Computed values

At the r2SCAN+SOC level, MoPdGa (P-6m2) shows a theoretical E_g of 0.00 eV.
At the PBEsol+DMFT level, FePd₃ (R3̄m) shows a largest paramagnetic-state d-shell local moment at long times of 3.019 μ_B and a largest instantaneous d-shell magnetic moment of 3.123 μ_B.
At the PET-OMat-S (machine-learned potential) level, ordered BeZn₁.₅Cd₀.₅SeTe₂ (C2) (+2% [100] uniaxial strain) shows a wavenumber of the lowest-lying optical phonon at the Brillouin zone centre (negative if imaginary) of 42.20 cm⁻¹.
According to DFT (PBEsol), HgZn5S3Se3 (P3m1) has an electron effective mass m* of 0.10 mₑ.
According to rev-vdW-DF2, Zr₅TaAl₃C₃ (Cm) (remark: doubtful: it includes the strain energy of another functional's geometry) has a heat of formation of -0.69 eV per atom.
According to r2SCAN+SOC, MoVAl₆ (P4/mmm) has a heat of formation of -0.32 eV per atom.
At the rMGGAC level, In₂NbVO₈ (P2) shows an electron effective mass m* of 2.08 mₑ.
According to DFT (PBEsol), La₄O₄TeS (Cmmm) (remark: without LO-TO splitting) has a highest optical phonon frequency at Γ of 535 cm⁻¹.
According to Stillinger-Weber (force field), Zn4SeS2Te (I-4) (-1% biaxial strain in the (100) plane) has a strain energy per atom of 1.607 meV/atom and a mean in-plane stress σ_∥ (positive = tensile) of -1.144 GPa.
According to DFT (PBEsol), BaSrMgB₂S₆ (Cm) (under biaxial strain of -1% in the (100) plane) has a strain energy per atom of 1.531 meV/atom and a mean in-plane stress σ_∥ (positive = tensile) of -1.181 GPa.
At the r2SCAN meta-GGA level, Al₂B₃As₃Sb₂ (Imm2) shows an a-axis lattice constant of 3.706 Å, a b of 3.758 Å, a unit-cell parameter c of 27.54 Å, a theoretical density of 4.803 g/cm³, an average nearest-neighbor distance ⟨d_NN⟩ of 2.247 Å and a shortest Al nearest-neighbour distance of 2.411 Å.
According to WC, BaCdSn (P6₃/mmc) (remark: without LO-TO splitting) has a highest optical phonon frequency at Γ of 162 cm⁻¹.